{"formula": "tantalum cluster (n = 4) on a bare alpha-phase Al2O3(0001) substrate", "case": "lowest form found, unreacted with the surface", "xc": "HSE06+D3(BJ)//r2SCAN+rVV10", "remark": "the same calculation in r2SCAN+rVV10 missed its lab check; the flat form isn't level", "energy gain per atom on clustering of isolated adatoms (positive if clustering is favorable) [eV]": 1.89, "Eb = (E_slab + n E_atom − E_cluster/slab)/n [eV]": 5.56, "E_frag (2 + 2 atoms, fragments adsorbed) [eV]": 4.14}
{"formula": "clean cobalt (0001) surface", "case": "reaction MoCl4* → MoCl3* + Cl* (further dissociation; following MoCl5 → MoCl4* + Cl*; the grafted Mo is bonded to seven Co of the surface), 0.84 nm² cell", "xc": "r2SCAN+rVV10", "remark": "not checked against measurements", "reaction energy ΔE [eV]": 0.23}
{"formula": "β-Si3N4(0001) surface with 6.0 NH2 and 6.0 NH groups per nm²", "case": "N atom (in H4HfN2; bonded to 2 H and Hf; one of 2 alike) of the adsorbed product of the step N-H* + N-Hf(NH2)3* → (N)2Hf(NH2)2* + NH3 (earlier: HfCl4 binds at N-H and loses Cl as HCl, then NH3 replaces the grafted group's Cl with NH2, releasing HCl (three times)), coverage 0.67 per nm²", "xc": "PBEsol ΔSCF on r2SCAN+rVV10 geometries", "remark": "its lab check passed, but had no case like this; the product may have lower forms", "N 1s core ionization energy (relative to the vacuum level of the surface with no adsorbate, calibrated using one experimental peak) [eV]": 401.45, "N 1s core-level shift with respect to the substrate line [eV]": 0.90}
{"formula": "unimolecular decomposition of ZrOI(g) to ZrI(g) and O(g)", "xc": "ωB97M-V//ωB97X-D3(BJ)", "remark": "not checked against measurements; a ground state's spin is unsure", "ΔE_diss(0 K) [eV]": 7.79}
{"formula": "clean Si(001)-(2×1)", "case": "reaction BH3(g) → BH2* + H* (dissociative adsorption) at the two atoms of one dimer (bare Si and bare Si), 2.36 nm² cell", "xc": "rev-vdW-DF2//r2SCAN+rVV10", "remark": "not checked against measurements", "adsorption energy before reaction (negative if bound) [eV]": -1.95, "energy of the product relative to the separated reactants [eV]": -1.92}
{"formula": "interstitial O in amorphous In-Ga-Zn oxide (In:Ga:Zn = 1:1:4)", "case": "at a site where it rests at charge 0 as a peroxide ion, with O bonded to Zn at 2.09 Å, Zn at 2.48 Å, In at 2.58 Å, and O bonded to Zn at 2.07 Å, In at 2.20 Å, In at 2.23 Å", "xc": "HSE06 (relaxed in HSE06)", "remark": "a learned potential made the glass; not checked against measurements, and a related check on crystals missed; one site in one model", "effective U parameter (correlation energy) [eV]": -0.19}
{"formula": "gas-phase reaction WF6 + SiH(OSiH3)3 → WHF5 + SiF(OSiH3)3", "case": "second reactant: a molecular model of a hydride; surface modeled: silica", "xc": "CCSD(T)//ωB97X-D3(BJ)", "remark": "not checked against measurements", "ΔH_rxn at 298 K [kJ/mol]": 7.7}
{"formula": "amorphous In-Ga-Zn oxide (In:Ga:Zn = 1:1:2)", "case": "O atom (bonded to 2 In and 2 Zn; 3.69 Å from the defect) at interstitial H (charge +1; as a hydroxyl; nearest metals Zn at 2.3 Å, In at 2.6 Å, In at 2.8 Å, Ga at 2.8 Å and Zn at 3.3 Å)", "xc": "LAK on r2SCAN geometries", "remark": "such values missed their lab check; a learned potential made the glass; the sign means little, as η is near 1", "¹⁷O NMR quadrupolar coupling parameter C_Q [MHz]": -1.78}